First-principles data

Within PBEsol+DMFT, Pd5 Ta1 [Cmmm] (+2.4% biaxial strain parallel to (010)) is found to have a calculated band gap of 0.00 eV.
Al5 Ir1 [Pmmm] (+2.4% biaxial strain parallel to (010)) was studied in PBEsol (remark: without LO-TO splitting), where its highest zone-center phonon equals 386 cm⁻¹.
Ag2 Ca1 [C2/m] was studied in HSE06, where its calculated band gap equals 0.00 eV.
Within PBEsol, Cu8 Nb1 Ta1 Ti2 [C2/m] is found to have a lowest optical phonon at the zone centre (negative if imaginary) of 83.57 cm⁻¹.
Co1 Ni4 Pd3 [P4/mmm] was studied in EAM (force field), where its lowest optical phonon at the zone centre (negative if imaginary) equals 63.17 cm⁻¹.
Within WC, Cl6 Si1 Tl2 [Fm-3m] is found to have an elastic constant C44 of 13.95 GPa, a Poisson's ratio (Hill average) of 0.282, a longitudinal speed of sound in a polycrystal of 2.678 km/s, a transverse speed of sound in a polycrystal of 1.477 km/s and an elastic Debye temperature of 169.0 K.
Within LDA, RbKZrF6 [P312] (remark: doubtful: it relaxed to a cell whose proportions differ from the given one's by over 8%) is found to have a volume of 17.8 Å³ per atom.
TlNO3 [R3m] was studied in SevenNet-0 (machine-learned potential), where its shear modulus (Hill average) equals 4.53 GPa, its Young's modulus (Hill average) equals 12.40 GPa, its elastic constant C11 equals 35.02 GPa, its elastic constant C12 equals 21.64 GPa, its elastic constant C13 equals 11.64 GPa and its elastic constant C33 equals 12.53 GPa.
Y2Ir2Ag [Immm] was studied in PET-OMat-S (machine-learned potential), where its bulk modulus equals 112 GPa.
LiZrCu4 [F-43m] was studied in optB88-vdW, where its volume equals 14.2 Å³ per atom.
Ga1 Sb1 Sn1 [P-3m1] was studied in HSE06, where its volume equals 31.3 Å³ per atom.
Co1 Hf4 P1 [I422] was studied in PBEsol, where its elastic constant C33 equals 201.8 GPa, its elastic constant C44 equals 66.73 GPa, its Drude plasma energy (mean over directions) equals 2.637 eV, its Drude plasma energy (in the basal plane) equals 2.495 eV, its Drude plasma energy (along c) equals 2.901 eV and its resistivity times mean free path, ρλ (mean over directions) equals 17.75 10⁻¹⁶ Ω m².
Ge2 Si1 [I41/amd] was studied in r²SCAN, where its lattice constant a equals 3.954 Å, its lattice constant c equals 16.71 Å, its density equals 4.407 g/cm³, its mean distance to the nearest neighbour equals 2.404 Å, its shortest distance from Si to its first shell of neighbours equals 2.404 Å and its longest distance from Si to its first shell of neighbours equals 2.404 Å.
Within LDA+SOC, C1 N1 Nb1 Ta1 [Imm2] (in the unit cell of TaMoCN) is found to have a density of states within about 0.2 eV of the Fermi level of 0.556 states/eV per atom and a mean Fermi velocity of 3.309 10⁵ m/s.
Within EAM (force field), Mo1 Ta2 W4 [R-3m] is found to have an elastic constant C44 of 114.7 GPa, a Poisson's ratio (Hill average) of 0.299, a longitudinal speed of sound in a polycrystal of 4.933 km/s, a transverse speed of sound in a polycrystal of 2.644 km/s and an elastic Debye temperature of 346.2 K.
Ag1 Al1 Te2 [P-4m2] was studied in r²SCAN, where its calculated smallest direct gap equals 1.069 eV. Experimentally, Ag1 Al1 Te2 (chalcopyrite, I-42d) has a band gap of 2.35 eV.